DFT results

surface reaction HCOOH* → CHOH* + O* over Rh(111) at a Me-amd coverage of 2.5 per nm², 1.57 nm² cell, Me-amd: N,N'-dimethylacetamidinate by harmonic transition-state theory on rev-vdW-DF2 (remark: this method missed its lab check on clean surfaces' barriers; the barrier may be too high, as the path starts above the reactants' lowest state; any barrier to entering the layer is left out) → log10 of the reactive uptake coefficient at 300 °C, excluding site blocking by the layer -5.9
adsorbed N2H4 → adsorbed NH2NH + adsorbed H on Ru(0001) bearing 1.3 adsorbed chd per nm², 1.59 nm² cell, chd: 1,3-cyclohexadiene by harmonic transition-state theory on optB88-vdW//rev-vdW-DF2 (remark: the same calculation in rev-vdW-DF2 missed its lab check on clean surfaces' barriers; the search may have missed a lower arrangement of the layer; any barrier to entering the layer is left out) → log10 of the reactive uptake coefficient at 300 °C, excluding site blocking by the layer 0.0
reaction Co(Me-amd)2* → Co(CH3NC(CH2)NCH3)(Me-amd)* + H* on Si-terminated CoSi2(111) precovered with 2.7 N(CH3)2 per nm², 1.49 nm² cell, Me-amd: N,N'-dimethylacetamidinate by harmonic transition-state theory on optB88-vdW//rev-vdW-DF2 (remark: the same calculation in rev-vdW-DF2 missed its lab check on clean surfaces' barriers; may be too fast, as any rise to the separated fragments isn't counted) → log10 of the reactive uptake coefficient at 300 °C, excluding site blocking by the layer 0.0
the reaction Al(CH3)2Cl* → Al(CH3)Cl* + CH3* on Al/Co-terminated CoAl(110) precovered with 3.3 PF3 per nm², 0.91 nm² cell by harmonic transition-state theory on RPBE//rev-vdW-DF2 (remark: may be too fast, as any rise to the separated fragments isn't counted) → log10 of the reactive uptake coefficient at 300 °C, excluding site blocking by the layer -12.6
the reaction Al(CH3)2Cl* → Al(CH3)2* + Cl* on Al-terminated Al3Ti(110) precovered with 10.0 Cl per nm², 1.4 nm² cell by harmonic transition-state theory on r2SCAN+rVV10//rev-vdW-DF2 (remark: the same calculation in rev-vdW-DF2 missed its lab check on clean surfaces' barriers; the surface itself rearranges; counts from the reactant's rearranged layer; may include a further rebuilding of the surface; may be too fast, as any rise to the separated fragments isn't counted) → log10 of the reactive uptake coefficient at 300 °C, excluding site blocking by the layer -31.3
the reaction H2* → 2 H* on Si-terminated Mo3Si(110) precovered with 17.7 H per nm², 1.35 nm² cell by harmonic transition-state theory on r2SCAN+rVV10//rev-vdW-DF2 (remark: the same calculation in rev-vdW-DF2 missed its lab check on clean surfaces' barriers; the layer rearranges into a higher form than its reference, and a lower one may exist; the search may have missed a lower arrangement of the layer) → log10 of the reactive uptake coefficient at 300 °C, excluding site blocking by the layer -3.3
elementary reaction WOF4* → WOF3* + F* on Si-terminated WSi2(112) (tetragonal phase) at a preadsorbed Si coverage of 14.5 nm⁻², supercell area of 1.24 nm² by harmonic transition-state theory on r2SCAN+rVV10//rev-vdW-DF2 (remark: the same calculation in rev-vdW-DF2 missed its lab check on clean surfaces' barriers; the search may have missed a lower arrangement of the layer; may be too fast, as any rise to the separated fragments isn't counted) → log10 of the probability of reaction per surface impingement from the gas at 300 °C -0.4
the reaction Cu(hfac)(cod)* → Cu(CF3C(O)CC(CF3)O)(cod)* + H* on Al-terminated θ-CuAl2(001) precovered with 1.6 CH3CH(CH2)CH3 per nm², 1.83 nm² cell, cod: 1,5-cyclooctadiene, hfac: hexafluoroacetylacetonate by harmonic transition-state theory on RPBE//rev-vdW-DF2 (remark: the layer has a lower arrangement that the search missed; the layer rearranges into a lower form than its reference; may be too fast, as any rise to the separated fragments isn't counted) → log10 of the reactive uptake coefficient at 300 °C, excluding site blocking by the layer -19.5
CH3CH(CH3)OH(ads) → CH3C(CH3)OH(ads) + H(ads) on Mo(110) at a PhEt precoverage of 1.7 nm⁻², 1.75 nm² cell, PhEt: ethylbenzene by harmonic transition-state theory on r2SCAN+rVV10//rev-vdW-DF2 (remark: the same calculation in rev-vdW-DF2 missed its lab check on clean surfaces' barriers; the search may have missed a lower arrangement of the layer; any barrier to entering the layer is left out; may be too fast, as any rise to the separated fragments isn't counted) → log10 of the reactive uptake coefficient at 300 °C, excluding site blocking by the layer -4.0
the reaction Si2H6* → SiH3SiH2* + H* on Si-terminated NbSi2(10-12) precovered with 6.5 Br per nm², 1.53 nm² cell by harmonic transition-state theory on rev-vdW-DF2 (remark: this method missed its lab check on clean surfaces' barriers; the saddle has no imaginary mode on a rigid slab; the surface itself rearranges; any barrier to entering the layer is left out; DFT didn't follow the whole path) → log10 of the reactive uptake coefficient at 300 °C, excluding site blocking by the layer -6.7
the reaction MoF6* → MoF5* + F* on Si-terminated tetragonal MoSi2(112) precovered with 19.4 Mo per nm², 1.24 nm² cell by harmonic transition-state theory on rev-vdW-DF2 (remark: this method missed its lab check on clean surfaces' barriers; may be too fast, as any rise to the separated fragments isn't counted; further bonds break past the saddle) → log10 of the probability of reaction per surface impingement from the gas at 300 °C 0.0
SiH3N(CH3)2* dissociation to SiH2N(CH3)2* + H* on the Co/Si termination of CoSi(100), Cp-precovered at 1.9 nm⁻², supercell area of 1.56 nm² by harmonic transition-state theory on r2SCAN+rVV10//rev-vdW-DF2 (remark: the same calculation in rev-vdW-DF2 missed its lab check on clean surfaces' barriers; the slab's lower magnetic state isn't used; may be too fast, as any rise to the separated fragments isn't counted) → log10 of the reactive uptake coefficient at 300 °C, excluding site blocking by the layer 0.0
the reaction Ir(acac)3* → Ir(CH3C(O)CC(CH3)O)(acac)2* + H* on Ir(111) precovered with 3.1 C2H5 per nm², 1.61 nm² cell, acac: acetylacetonate by harmonic transition-state theory on RPBE//rev-vdW-DF2 (remark: the barrier may be too high, as the path starts above the reactants' lowest state; any barrier to entering the layer is left out; may be too fast, as any rise to the separated fragments isn't counted) → log10 of the reactive uptake coefficient at 300 °C, excluding site blocking by the layer -48.3
reaction Ni(EtCp)2* → Ni(EtCp)* + (EtCp)* on Ni/Si-terminated NiSi(111) precovered with 3.9 I per nm², supercell area of 1.54 nm² by harmonic transition-state theory on rev-vdW-DF2 (remark: this method missed its lab check on clean surfaces' barriers; the barrier may be too high, as the path starts above the reactants' lowest state; any barrier to entering the layer is left out; may be too fast, as any rise to the separated fragments isn't counted) → log10 of the reactive uptake coefficient at 300 °C, excluding site blocking by the layer -5.2
reaction Al(CH3)3* → Al(CH3)2* + CH3* on Al/Sc-terminated Al3Sc(111) precovered with 2.5 (MeCp) per nm², supercell area of 2.03 nm² by harmonic transition-state theory on RPBE//rev-vdW-DF2 (remark: the surface itself rearranges; the layer rearranges into a higher form than its reference, and a lower one may exist; may include a further rebuilding of the surface; any barrier to entering the layer is left out) → log10 of the reactive uptake coefficient at 300 °C, excluding site blocking by the layer -20.5
reaction Sc(MeCp)3* → Sc(cyclo[C(CH2)CHCHCHCH])(MeCp)2* + H* on Sc/Si-terminated ScSi(010) (axes c < a < b) by harmonic transition-state theory on RPBE//rev-vdW-DF2 → log10 of the probability of reaction per surface impingement from the gas at 300 °C -15.0